First-principles data

Within r²SCAN+rVV10, the 119Sn Mössbauer spectrum of HfSnSe4 (space group P2/m) is found to have a Sn isomer shift relative to CaSnO3 or SnO2 of 1.43 mm/s, a quadrupole splitting ΔE_Q of Sn of -0.56 mm/s, a zz component of the Sn electric-field-gradient tensor in its principal axis system of 6.69 ×10²¹ V/m² and a Sn quadrupolar asymmetry parameter η_Q of 0.13.
The 119Sn Mössbauer spectrum of BaAgSnTe3 (space group P21/m) was studied in r²SCAN+rVV10, where its Sn isomer shift relative to CaSnO3 or SnO2 equals 2.88 mm/s, its quadrupole splitting ΔE_Q of Sn equals 0.51 mm/s, its zz component of the Sn electric-field-gradient tensor in its principal axis system equals -6.17 ×10²¹ V/m² and its Sn quadrupolar asymmetry parameter η_Q equals 0.16.
Within r²SCAN, the 119Sn Mössbauer spectrum of La2MgSnC (space group P4/mmm) is found to have a Sn isomer shift relative to CaSnO3 or SnO2 of 1.89 mm/s, a quadrupole splitting ΔE_Q of Sn of 0.40 mm/s, a zz component of the Sn electric-field-gradient tensor in its principal axis system of -4.85 ×10²¹ V/m² and a Sn quadrupolar asymmetry parameter η_Q of 0.00.
The 119Sn Mössbauer spectrum of TiCoRhSn (space group F-43m) was studied in r²SCAN, where its Sn isomer shift relative to CaSnO3 or SnO2 equals 1.18 mm/s and its quadrupole splitting ΔE_Q of Sn equals 0.00 mm/s.
The 119Sn Mössbauer spectrum of SrAuZnSn2 (space group I-4m2) was studied in r²SCAN, where its Sn isomer shift relative to CaSnO3 or SnO2 equals 1.88 mm/s, its quadrupole splitting ΔE_Q of Sn equals -0.54 mm/s, its zz component of the Sn electric-field-gradient tensor in its principal axis system equals 6.33 ×10²¹ V/m² and its Sn quadrupolar asymmetry parameter η_Q equals 0.46.
The 119Sn Mössbauer spectrum of NiRhZnSn (space group F-43m) was studied in r²SCAN, where its Sn isomer shift relative to CaSnO3 or SnO2 equals 1.24 mm/s and its quadrupole splitting ΔE_Q of Sn equals 0.00 mm/s.
The 119Sn Mössbauer spectrum of tin thiohypodiphosphate (space group C2/m) was studied in r²SCAN+rVV10, where its Sn isomer shift relative to CaSnO3 or SnO2 equals 3.84 mm/s, its quadrupole splitting ΔE_Q of Sn equals -0.59 mm/s, its zz component of the Sn electric-field-gradient tensor in its principal axis system equals 6.44 ×10²¹ V/m² and its Sn quadrupolar asymmetry parameter η_Q equals 0.81.
Within r²SCAN, the 119Sn Mössbauer spectrum of Sn2P3O10 (space group P21/m) is found to have a Sn isomer shift relative to CaSnO3 or SnO2 of 2.49 mm/s, a quadrupole splitting ΔE_Q of Sn of 1.34 mm/s, a zz component of the Sn electric-field-gradient tensor in its principal axis system of -15.7 ×10²¹ V/m² and a Sn quadrupolar asymmetry parameter η_Q of 0.43.
Within r²SCAN+rVV10, the 119Sn Mössbauer spectrum of BaSn2Cl6 (space group C2/m) is found to have a Sn isomer shift relative to CaSnO3 or SnO2 of 3.73 mm/s, a quadrupole splitting ΔE_Q of Sn of 1.16 mm/s, a zz component of the Sn electric-field-gradient tensor in its principal axis system of -14.0 ×10²¹ V/m² and a Sn quadrupolar asymmetry parameter η_Q of 0.03.
Within r²SCAN, the 119Sn Mössbauer spectrum of Y5Ru2Sn (space group I4/mcm) is found to have a Sn isomer shift relative to CaSnO3 or SnO2 of 1.81 mm/s, a quadrupole splitting ΔE_Q of Sn of 0.07 mm/s, a zz component of the Sn electric-field-gradient tensor in its principal axis system of -0.79 ×10²¹ V/m² and a Sn quadrupolar asymmetry parameter η_Q of 0.00.
Within r²SCAN, the 119Sn Mössbauer spectrum of Zn11GaSn (space group C2/m) is found to have a Sn isomer shift relative to CaSnO3 or SnO2 of 3.37 mm/s, a quadrupole splitting ΔE_Q of Sn of -0.11 mm/s, a zz component of the Sn electric-field-gradient tensor in its principal axis system of 1.24 ×10²¹ V/m² and a Sn quadrupolar asymmetry parameter η_Q of 0.41.
Within r²SCAN, the 119Sn Mössbauer spectrum of Ti9SnO20 (space group C2/m) is found to have a Sn isomer shift relative to CaSnO3 or SnO2 of 0.04 mm/s, a quadrupole splitting ΔE_Q of Sn of 0.35 mm/s, a zz component of the Sn electric-field-gradient tensor in its principal axis system of -3.99 ×10²¹ V/m² and a Sn quadrupolar asymmetry parameter η_Q of 0.53.